DFT results

We ran r2SCAN on an O atom (neighbours Ga at 1.82 Å (which has 3 O), Zn at 1.98 Å (4 O), Zn at 2.02 Å (5 O), Zn at 2.34 Å (5 O); 3.15 Å from the defect) at an O vacancy (charge +1; the missing O was bonded to 2 Ga and 1 Zn; nearest metals Ga at 1.8 Å, Zn at 2.2 Å, Ga at 2.9 Å, Zn at 2.9 Å and Ga at 3.2 Å) in amorphous oxide of Ga and Zn in the atomic ratio 1:1 (remark: not checked against measurements; a learned potential made the glass; this form is never the stable one in HSE06) and found that its isotropic ¹⁷O hyperfine coupling is -43.7 MHz, its principal ¹⁷O hyperfine value (smallest in size) is -31.2 MHz, its principal ¹⁷O hyperfine value (middle in size) is -31.5 MHz and its principal ¹⁷O hyperfine value (largest in size) is -68.5 MHz.

When an isolated H⁰–He⁰ atom pair (lowest electronic state found, relative to the separate atoms) is calculated with scalar-relativistic LDA (remark: not checked against measurements), the interaction energy (2 Å apart) is 0.036 eV and the interaction energy (2.2 Å apart) is 0.006 eV.

When a P4mm PbTiO₃(001) ferroelectric capacitor with SrO-terminated SrMoO₃(001) top and bottom electrodes in short circuit (17 cation planes thick, ending in TiO2, cubic perovskite SrMoO3 strained to fit the film, abrupt single-domain model) is calculated with RPBE on r²SCAN+rVV10 geometries (remark: the same calculation in HSE06 missed its lab check; sensitive to the k-mesh; carriers spilled into the film in r2SCAN+rVV10, so barriers and fields reflect a pinned band edge, not the interface), the electron barrier (interface that the polarization points away from) is 0.47 eV, the electron barrier (interface that the polarization points toward) is -0.54 eV, the hole barrier (interface that the polarization points away from) is 1.22 eV and the hole barrier (interface that the polarization points toward) is 2.24 eV.

When gaseous Nb(NtBu)Et3 is calculated with PBE0-D3(BJ), the Nb-N distance (centre to ligand) is 1.737 Å, the shortest Nb-C distance (centre to ligand) is 2.155 Å, the longest Nb-C distance (centre to ligand) is 2.167 Å, the intrinsic atomic orbital charge on the central Nb is 1.27 e and the Bader charge on the central Nb is 2.15 e.

When an unsupported (210) thin film of brookite-phase TiO₂ with 3 cation layers (indexed on a 9.2 × 5.4 × 5.1 Å cell, bare) is calculated with one-shot HSE06 on r²SCAN+rVV10 orbitals and geometries (remark: not checked against measurements; one-shot gaps come out too wide in this compound; the k-mesh can miss a band edge), the electron affinity (from the bulk band edge, mean of both faces) is 3.98 eV.

We ran r²SCAN+rVV10 on the etch step (*Ge)2(*GeF)SiF + HF(g) → (*Ge)(*GeF)SiF2 + *GeH (HF breaking the Si-Ge back bond; Ge in place of three of the site's Si neighbours) on Si(100)-(2×1), with one F on each dimer atom (1.18 nm² cell) (remark: this method missed its lab check on barriers) and found that its activation barrier (from the adsorbed state) is 1.44 eV, its transition-state energy (relative to the separated reactants) is 1.03 eV and its reverse barrier is 1.75 eV.

We ran scalar-relativistic r²SCAN on an isolated Fe⁰–Ru⁰ atom pair (lowest electronic state found) and found that its highest occupied orbital energy (1.2 Å apart) is -3.28 eV, its highest occupied orbital energy (1.3 Å apart) is -3.18 eV, its highest occupied orbital energy (1.4 Å apart) is -3.16 eV, its highest occupied orbital energy (1.5 Å apart) is -3.38 eV, its highest occupied orbital energy (1.6 Å apart) is -4.08 eV and its highest occupied orbital energy (1.8 Å apart) is -4.54 eV.

When HfCl4 adsorbed on a full inhibitor layer of bis(dimethylamino)dimethylsilane (bound by SiMe2(NMe2)2 → SiC6H17N2* + ½ H2; 1.2 per nm²) on clean Pt(111) surface (1.67 nm² cell) is calculated with r²SCAN+rVV10, the shortest distance from the molecule's Cl to the surface's Pt is 2.48 Å, the shortest distance from the molecule's Hf to the surface's Pt is 2.68 Å, the height of the precursor's Hf above the undisturbed layer's top heavy atom is -2.4 Å and the net Bader charge of the adsorbed molecule is -0.15 e.

We ran ωB97M-V//ωB97X-D3(BJ) on the gas-phase electron-impact dissociative ionization La(OH) + e⁻ → OH⁺ + La + 2e⁻ (remark: not checked against measurements; an atom's spin-orbit lowering may be too small) and found that its thermochemical threshold energy at 0 K is 18.37 eV.

When interstitial Ge in θ-Al2O3 (C2/m) (in the lowest form on its migration path) is calculated with r2SCAN (remark: not checked against measurements), the relaxation volume (charge 0) is 21.6 Å³.

When the reaction cyclo[CH(SiI2)CHCHCHCH]* → (Cp)* + SiI2* on Si-terminated C49-TiSi2(021) (axes a < c < b) is calculated with r²SCAN+rVV10//rev-vdW-DF2 (remark: the same calculation in rev-vdW-DF2 missed its lab check), the activation barrier from the adsorbed reactant is 1.42 eV.

We ran RPBE on r²SCAN geometries on vacancy-mediated ruthenium diffusion in hexagonal TaN (P6̄m2, hexagonal) (on Ta's site, paired with a vacancy of Ta) (remark: not checked against measurements) and found that its solute-vacancy binding energy (positive if they attract) is 1.28 eV.

We ran HISS on the N_O defect in a-In-Ga-Zn-O with a cation ratio of In:Ga:Zn = 5:1:3 (at an O site originally bonded to Zn at 1.91 Å, Zn at 1.98 Å, In at 2.16 Å, In at 2.23 Å, Fermi level at the conduction band minimum, against ½N2 and ½O2) (remark: a learned potential made the glass; not checked against measurements, and a related check on crystals missed; one site in one model) and found that its formation energy (charge +1) is 6.07 eV and its formation energy (charge -1) is 3.57 eV.

We ran a collision-limit estimate on ωB97M-V//PBE0-D3(BJ) on the gas-phase reaction AuF → Au + F (remark: not checked against measurements) and found that its log10 of an upper bound on the high-pressure rate constant in s⁻¹ (200 °C) is -17.9, its log10 of an upper bound on the high-pressure rate constant in s⁻¹ (300 °C) is -12.2 and its log10 of an upper bound on the high-pressure rate constant in s⁻¹ (400 °C) is -8.1.

When HCOOH* dissociation into HCO* and OH* on F-precovered Mo(110) (10.7 F/nm²) (1.12 nm² cell) is calculated with harmonic transition-state theory on rev-vdW-DF2 (remark: this method missed its lab check on clean surfaces' barriers; the layer has a lower arrangement that the search missed; the barrier may be too high, as the path starts above the reactants' lowest state; the layer rearranges into a higher form than its reference, and a lower one may exist; any barrier to entering the layer is left out), the log10 of the reaction probability per collision from the gas (300 °C, if the layer doesn't block it) is 0.0.

When the second transition state of Ga-O bond breaking during aqueous etching of Ga₂O₃ with HCl (modeled by the GaF₂(H₂O)-OGa(OH)₂(H₂O) cluster) (3 further explicit waters, etchant at 1 mol/L, its parts already together, a path on which the metal first binds the new group; at this point: Ga-O breaks) is calculated with ωB97M-V/SMD//B3LYP-D4, the Ga-O Wiberg bond order (bond to the leaving group) is 0.14, the intrinsic atomic orbital charge on the central Ga is 1.24 e and the intrinsic atomic orbital charge on the leaving O is -0.86 e.